NbCr3Na2Se8 (P2/m); r²SCAN; electron density-of-states effective mass 3.2 m₀; conduction-band effective DOS at 300 K 1.4e+20 cm^-3; energy offset of the next same-spin conduction band 0.05 eV; hole effective mass m_h* 0.48 m₀; m*_DOS,h 1.5 m₀; N_V (300 K) 4.5e+19 cm^-3
WRb2Br4F2 (C2/m); r2SCAN+U+rVV10; electron density-of-states effective mass 12 m₀; conduction-band effective DOS at 300 K 1e+21 cm^-3; energy offset of the next same-spin conduction band 0.99 eV; hole effective mass m_h* 5.3 m₀; m*_DOS,h 5.3 m₀; N_V (300 K) 3.1e+20 cm^-3
C16H10F4I2N6O2 (P-1); r2SCAN+rVV10; electron density-of-states effective mass 4.8 m₀; conduction-band effective DOS at 300 K 2.6e+20 cm^-3; energy offset of the second conduction band from the first 0.07 eV; hole effective mass m_h* 4.0 m₀; m*_DOS,h 4.4 m₀; N_V (300 K) 2.3e+20 cm^-3
Ta2SrFr2O7 (I4/mmm); r²SCAN; electron density-of-states effective mass 1.0 m₀; conduction-band effective DOS at 300 K 2.7e+19 cm^-3; energy offset of the second conduction band from the first 0.11 eV; hole effective mass m_h* 3.1 m₀; m*_DOS,h 5.5 m₀; N_V (300 K) 3.2e+20 cm^-3
Zn3V2O18P4 (Fmm2); r²SCAN; electron density-of-states effective mass 4.4 m₀; conduction-band effective DOS at 300 K 2.3e+20 cm^-3; energy offset of the second conduction band from the first 0.18 eV; hole effective mass m_h* 13 m₀; m*_DOS,h 8.7 m₀; N_V (300 K) 6.4e+20 cm^-3
Na6HF5 (C2/m); r²SCAN; electron density-of-states effective mass 2.4 m₀; conduction-band effective DOS at 300 K 9.5e+19 cm^-3; energy offset of the second conduction band from the first 1.67 eV; hole effective mass m_h* 9.8 m₀; m*_DOS,h 12 m₀; N_V (300 K) 1e+21 cm^-3
C13H13FN2OS (P-1); r2SCAN+rVV10; electron density-of-states effective mass 12 m₀; conduction-band effective DOS at 300 K 1e+21 cm^-3; energy offset of the second conduction band from the first 0.03 eV; hole effective mass m_h* 6.8 m₀; m*_DOS,h 8.0 m₀; N_V (300 K) 5.7e+20 cm^-3
Ca2InTaO6 (C2/m); r²SCAN; electron density-of-states effective mass 0.64 m₀; conduction-band effective DOS at 300 K 1.3e+19 cm^-3; energy offset of the second conduction band from the first 0.76 eV; hole effective mass m_h* 2.7 m₀; m*_DOS,h 6.0 m₀; N_V (300 K) 3.7e+20 cm^-3
CrAg5Cl8 (Cmmm); r2SCAN+U; electron density-of-states effective mass 14 m₀; conduction-band effective DOS at 300 K 1.3e+21 cm^-3; energy offset of the next same-spin conduction band 0.00 eV; hole effective mass m_h* 1.1 m₀; m*_DOS,h 2.3 m₀; N_V (300 K) 8.9e+19 cm^-3
LiH2PO4 (Pna2_1); r²SCAN; electron density-of-states effective mass 0.56 m₀; conduction-band effective DOS at 300 K 1e+19 cm^-3; energy offset of the second conduction band from the first 2.23 eV; hole effective mass m_h* 5.1 m₀; m*_DOS,h 11 m₀; N_V (300 K) 9.4e+20 cm^-3
SnNpCl6 (R-3); r2SCAN+rVV10; electron density-of-states effective mass 6.4 m₀; conduction-band effective DOS at 300 K 4e+20 cm^-3; energy offset of the next same-spin conduction band 0.01 eV; separation between the spin-up and spin-down conduction band minima 0.62 eV; hole effective mass m_h* 2.3 m₀; m*_DOS,h 1.4 m₀
CsGeBr2F (Cm); r2SCAN+rVV10; electron density-of-states effective mass 0.98 m₀; conduction-band effective DOS at 300 K 2.4e+19 cm^-3; energy offset of the second conduction band from the first 0.04 eV; hole effective mass m_h* 0.31 m₀; m*_DOS,h 0.44 m₀; N_V (300 K) 7.3e+18 cm^-3
Li2SiO3 (Cmc2_1); r²SCAN; electron density-of-states effective mass 0.56 m₀; conduction-band effective DOS at 300 K 1.1e+19 cm^-3; energy offset of the second conduction band from the first 3.42 eV; hole effective mass m_h* 2.7 m₀; m*_DOS,h 4.8 m₀; N_V (300 K) 2.6e+20 cm^-3
K3RbF4 (Cmmm); r²SCAN; electron density-of-states effective mass 0.53 m₀; conduction-band effective DOS at 300 K 9.7e+18 cm^-3; energy offset of the second conduction band from the first 1.65 eV; hole effective mass m_h* 5.9 m₀; m*_DOS,h 28 m₀; N_V (300 K) 3.6e+21 cm^-3
ZrCu2F8 (I222); r²SCAN; electron density-of-states effective mass 30 m₀; conduction-band effective DOS at 300 K 4.2e+21 cm^-3; energy offset of the next same-spin conduction band 0.00 eV; hole effective mass m_h* 24 m₀; m*_DOS,h 15 m₀; N_V (300 K) 1.5e+21 cm^-3
C12H6O2S2 (P2_1/c); r2SCAN+rVV10; electron density-of-states effective mass 12 m₀; conduction-band effective DOS at 300 K 1e+21 cm^-3; energy offset of the second conduction band from the first 0.00 eV; hole effective mass m_h* 2.8 m₀; m*_DOS,h 5.0 m₀; N_V (300 K) 2.8e+20 cm^-3
GaHgTlF6 (P312); r²SCAN; electron density-of-states effective mass 0.75 m₀; conduction-band effective DOS at 300 K 1.6e+19 cm^-3; energy offset of the second conduction band from the first 3.82 eV; hole effective mass m_h* 1.6 m₀; m*_DOS,h 2.4 m₀; N_V (300 K) 9.3e+19 cm^-3
ZnTlPO4 (P2_1); r²SCAN; electron density-of-states effective mass 1.1 m₀; conduction-band effective DOS at 300 K 3.1e+19 cm^-3; energy offset of the second conduction band from the first 0.14 eV; hole effective mass m_h* 5.7 m₀; m*_DOS,h 11 m₀; N_V (300 K) 9.1e+20 cm^-3
C6H10N4O6 (C2/c); r2SCAN+rVV10; electron density-of-states effective mass 14 m₀; conduction-band effective DOS at 300 K 1.3e+21 cm^-3; energy offset of the second conduction band from the first 0.00 eV; hole effective mass m_h* 10 m₀; m*_DOS,h 15 m₀; N_V (300 K) 1.4e+21 cm^-3
KMo2S4 (P2); r²SCAN; electron density-of-states effective mass 1.8 m₀; conduction-band effective DOS at 300 K 6e+19 cm^-3; energy offset of the second conduction band from the first 0.00 eV; hole effective mass m_h* 2.0 m₀; m*_DOS,h 4.4 m₀; N_V (300 K) 2.3e+20 cm^-3
DyGdH2I4 (P-6m2); r2SCAN+rVV10; electron density-of-states effective mass 26 m₀; conduction-band effective DOS at 300 K 3.3e+21 cm^-3; energy offset of the next same-spin conduction band 0.00 eV; hole effective mass m_h* 1.2 m₀; m*_DOS,h 2.0 m₀; N_V (300 K) 6.9e+19 cm^-3
Rb3Ac2PuO6 (C2/m); r²SCAN; electron density-of-states effective mass 0.44 m₀; conduction-band effective DOS at 300 K 7.3e+18 cm^-3; energy offset of the next same-spin conduction band 0.12 eV; m*_DOS,h 22 m₀; N_V (300 K) 2.6e+21 cm^-3; separation of the two highest valence bands in the VBM spin channel 0.11 eV
C3H6ClN3O4 (Cmc21); r2SCAN+rVV10; electron density-of-states effective mass 6.7 m₀; conduction-band effective DOS at 300 K 4.3e+20 cm^-3; energy offset of the second conduction band from the first 0.00 eV; hole effective mass m_h* 6.6 m₀; m*_DOS,h 10 m₀; N_V (300 K) 8e+20 cm^-3
Np3PaLi3S8 (R-3m); r²SCAN; electron density-of-states effective mass 0.70 m₀; conduction-band effective DOS at 300 K 1.5e+19 cm^-3; energy offset of the next same-spin conduction band 0.07 eV; m*_DOS,h 11 m₀; N_V (300 K) 9.5e+20 cm^-3; separation of the two highest valence bands in the VBM spin channel 0.47 eV
Tl2MnZr2Te6 (C2/m); r2SCAN+rVV10; electron density-of-states effective mass 2.4 m₀; conduction-band effective DOS at 300 K 9.1e+19 cm^-3; energy offset of the next same-spin conduction band 0.00 eV; hole effective mass m_h* 0.55 m₀; m*_DOS,h 1.1 m₀; N_V (300 K) 3e+19 cm^-3
SnCaBa (P4/nmm); r²SCAN; electron density-of-states effective mass 0.29 m₀; conduction-band effective DOS at 300 K 3.8e+18 cm^-3; energy offset of the second conduction band from the first 0.48 eV; hole effective mass m_h* 1.1 m₀; m*_DOS,h 2.2 m₀; N_V (300 K) 8.2e+19 cm^-3
AgK2AsBr6 (R-3); r2SCAN+rVV10; electron density-of-states effective mass 0.88 m₀; conduction-band effective DOS at 300 K 2.1e+19 cm^-3; energy offset of the second conduction band from the first 1.60 eV; hole effective mass m_h* 0.45 m₀; m*_DOS,h 1.2 m₀; N_V (300 K) 3.2e+19 cm^-3
TiLuF6 (Immm); r2SCAN+U; electron density-of-states effective mass 4.5 m₀; conduction-band effective DOS at 300 K 2.4e+20 cm^-3; energy offset of the next same-spin conduction band 0.00 eV; separation between the spin-up and spin-down conduction band minima 0.64 eV; hole effective mass m_h* 15 m₀; m*_DOS,h 9.4 m₀
Pd3Na2O7 (P-1); r²SCAN; electron density-of-states effective mass 5.7 m₀; conduction-band effective DOS at 300 K 3.4e+20 cm^-3; energy offset of the second conduction band from the first 0.00 eV; hole effective mass m_h* 19 m₀; m*_DOS,h 16 m₀; N_V (300 K) 1.5e+21 cm^-3
Sr4N2HI (R-3m); r²SCAN; electron density-of-states effective mass 2.1 m₀; conduction-band effective DOS at 300 K 7.4e+19 cm^-3; energy offset of the second conduction band from the first 0.14 eV; hole effective mass m_h* 15 m₀; m*_DOS,h 29 m₀; N_V (300 K) 3.9e+21 cm^-3
ScCoTlCl6 (C2); r2SCAN+U+rVV10; electron density-of-states effective mass 16 m₀; conduction-band effective DOS at 300 K 1.6e+21 cm^-3; energy offset of the next same-spin conduction band 0.49 eV; hole effective mass m_h* 1.6 m₀; m*_DOS,h 2.8 m₀; N_V (300 K) 1.2e+20 cm^-3
C13H19ClGeN2 (P-1); r2SCAN+rVV10; electron density-of-states effective mass 18 m₀; conduction-band effective DOS at 300 K 1.9e+21 cm^-3; energy offset of the second conduction band from the first 0.09 eV; hole effective mass m_h* 5.3 m₀; m*_DOS,h 4.7 m₀; N_V (300 K) 2.5e+20 cm^-3